Computed values

InNi2Y2 (space group Cmmm, orthorhombic)
functional: r²SCAN
bulk modulus K: 84 GPa

SnCaSe2F (space group P4/nmm, tetragonal)
functional: r2SCAN+rVV10
bulk modulus K: 50 GPa

CrTa4 (space group I4/m, tetragonal)
functional: r²SCAN
bulk modulus K: 210 GPa

Ti2Ru (space group I4/mmm)
functional: r²SCAN
bulk modulus K: 175 GPa

GaZnF6 (space group R-3, rhombohedral)
functional: r²SCAN
bulk modulus K: 39 GPa

LaYSb2 (space group R-3m)
functional: r2SCAN+rVV10
bulk modulus K: 61 GPa

ZrHgF6 (space group Fm-3m, cubic)
functional: r²SCAN
bulk modulus K: 71 GPa

NdMgCu4 (space group F-43m)
functional: r²SCAN
bulk modulus K: 95 GPa

CsTcO4 (space group Pnma)
functional: r²SCAN
bulk modulus K: 16 GPa

Na2CdGe2S6 (space group Cc)
functional: r²SCAN
bulk modulus K: 26 GPa

Sn2Ga2S5 (space group Pna21, orthorhombic)
functional: r²SCAN
bulk modulus K: 27 GPa

TaHf2ScC4 (space group P2/m, monoclinic)
functional: r²SCAN
bulk modulus K: 247 GPa

Ba3Sb2O8 (space group R-3m, rhombohedral)
functional: r²SCAN
bulk modulus K: 73 GPa

Ga2Zn3La3 (space group Cmcm, orthorhombic)
functional: r²SCAN
bulk modulus K: 54 GPa

patrónite (vanadium tetrasulfide)
functional: r2SCAN+rVV10
bulk modulus K: 22 GPa

CaYAu2 (space group P4/mmm)
functional: r²SCAN
bulk modulus K: 67 GPa

Co3SnO8 (space group P63mc)
functional: r2SCAN+U
bulk modulus K: 152 GPa

HfLi2S3 (space group C2/m, monoclinic)
functional: r²SCAN
bulk modulus K: 52 GPa

Y2Pd9Sn (space group P4/mmm)
functional: r²SCAN
bulk modulus K: 146 GPa

HgAsP (space group P1, triclinic)
functional: r²SCAN
bulk modulus K: 32 GPa

Sr2GeSe4 (space group Ama2)
functional: r2SCAN+rVV10
bulk modulus K: 34 GPa

Al2Ge2O7 (space group C2/c, monoclinic)
functional: r²SCAN
bulk modulus K: 121 GPa

Pr2SbO5F (space group P21/c, monoclinic)
functional: r²SCAN
bulk modulus K: 154 GPa

MnBa2Se2F2 (space group P-4m2, tetragonal)
functional: r²SCAN
bulk modulus K: 50 GPa